Computed values

| Compound | System | Theory | Remark | Initial-state ΔBE(O 1s) vs. the O mean in the defect-free film [eV] | Initial-state O 1s core-level shift (CLS) from the same atom's binding energy in the pristine structure [eV] |
|---|---|---|---|---|---|
| low-density a-InGaZnO4 (ρ = 5.24 g/cm³) | O atom (bonded to 2 In and 2 Zn; to 2 In, 1 Ga and 1 Zn without the defect; 3.61 Å from the defect) at an O vacancy (charge 0; the missing O was bonded to 2 Ga and 1 Zn; nearest metals Zn at 1.5 Å, Ga at 1.5 Å, Ga at 2.6 Å, In at 3.3 Å and In at 3.8 Å) | r²SCAN | not checked against measurements; a learned potential made the glass; includes a lasting rearrangement of the glass; with the core hole its sign may differ | -0.31 | -0.33 |
| amorphous In-Zn mixed oxide with a molar In-to-Zn ratio of 1:1 | O atom (bonded to 1 In and 3 Zn; 2.85 Å from the defect) at an O vacancy holding one H (charge +1; as H on metal; the missing O was bonded to 1 In and 3 Zn; nearest metals Zn at 1.9 Å, Zn at 2.0 Å, Zn at 2.2 Å, In at 2.4 Å and Zn at 3.0 Å) | r²SCAN | not checked against measurements; a learned potential made the glass; without the cell's charged background, about 0.2 eV higher per unit of positive charge; with the core hole its sign may differ | 0.13 | 0.19 |